- H/Co(0001) (θ = 1 ML, fcc hollows), reaction aniline → NHPh* + H* (by N-H scission), lateral cell area: 0.84 nm²: r2SCAN+rVV10 Bader atomic charge of the Co atom taking part in the reaction, at the transition state 0.58 e, Bader atomic charge of the N atom taking part in the reaction, at the transition state -1.08 e, Bader atomic charge of the H atom taking part in the reaction, at the transition state -0.08 e
- SiHCl$_{3}$* dissociation into SiCl$_{3}$* and H* on the Si-terminated (112) surface of tetragonal MoSi$_{2}$ with 12.1 preadsorbed O atoms per nm², simulation cell of 1.24 nm² in the surface plane: RPBE//rev-vdW-DF2 (remark: not checked against measurements; the surface itself rearranges; the layer rearranges into a lower form than its reference; the layer has a lower arrangement that the search missed; may include a further rebuilding of the surface) reaction energy with each species adsorbed separately -0.19 eV
- clean Ru(0001) surface, bis(2,4-dimethylpentadienyl)ruthenium adsorbed on a full inhibitor layer of (dimethylamino)trimethylsilane (bound by SiMe3(NMe2) → SiC5H14N* + ½ H2; 1.9 per nm²), less one molecule per cell,, lateral cell area: 1.57 nm²: transition-state theory on optB88-vdW//r2SCAN+rVV10 (remark: not checked against measurements; the inhibitors move aside, over an unknown barrier; with estimated vibrations) activation energy of non-dissociative desorption at 250 °C (Arrhenius) 1.91 eV, log10 k$_{des}$ (k$_{des}$ in s⁻¹) for desorption of the intact molecule at 150 °C -3.1, log10 k$_{des}$ (k$_{des}$ in s⁻¹) for desorption of the intact molecule at 250 °C 1.3, log10 k$_{des}$ (k$_{des}$ in s⁻¹) for desorption of the intact molecule at 350 °C 4.2
- the product complex of the gas-phase silylation Ru(Me-amd)2(CO)2 + SiH4 → Ru(Me-amd)(SiH3)(CO)2 + HMe-amd, singlet; HMe-amd: N,N'-dimethylacetamidine, Me-amd: N,N'-dimethylacetamidinate: ωB97M-V//ωB97X-D3(BJ) (remark: not checked against measurements) enthalpy change from the free reactants at 298 K -94.8 kJ mol⁻¹
- a free-standing (-101) film of 8 cation layers cut from monoclinic (P21/c) ZrO2, with 3 HCl taken up on each face per 35 Å² cell: r2SCAN on r2SCAN+rVV10 geometries (remark: not checked against measurements) surface energy per unit area (mean of both faces, relative to the crystal and free HCl at 0 K) -0.30 J m-2, E$_{form}$ from bulk monoclinic P21/c and free molecular HCl at 0 K -83.9 meV per cation, adsorption energy per HCl relative to the bare film (negative if favorable) -1.302 eV
- breaking of the Ga-P bond in a cluster model of GaP, GaCl$_{2}$(H$_{2}$O)-PH$_{2}$, on reaction with OH⁻ in the aqueous phase, hydrolysis reaction, 3 additional explicit waters, etchant concentration 1 mol/L: ωB97M-V/C-PCM//B3LYP-D4 (remark: this method missed its lab check; the change with temperature is unreliable; the metal has fewer neighbors than in many solids, so may react far more easily than its film; the metal may hold too few waters; ωB97M-V's barriers on metals are below measured ones) log10(k$_{Eyring}$/s⁻¹) per bond at 80 °C with 1 mol/L etchant -2.9
- Cu$_{2}$O(100) surface bearing 5.6 bridging OH groups per nm², representing the native oxide of copper, reaction AlMe2(OiPr) → AlMe(OiPr)* + Me* (AlMe2(OiPr) = isopropoxodimethylaluminium), 1.43 nm² supercell, gas pressure 10 Pa: transition-state theory on optB88-vdW//r2SCAN+rVV10 (remark: r2SCAN+rVV10 missed its lab check on sticking probabilities; includes a rearrangement of the surface; with estimated vibrations) log10(k/s⁻¹) from the adsorbed state at 250 °C 2.8
- SiClI$_{3}$* on Si-terminated C54-TiSi$_{2}$(111): RPBE//rev-vdW-DF2 (remark: the same calculation in rev-vdW-DF2 missed its lab check) adsorption energy E$_{ads}$ (negative = bound) 0.40 eV, formation energy ΔE$_{f}$ with respect to gaseous HCl, SiH$_{4}$, HI and H$_{2}$ -2.00 eV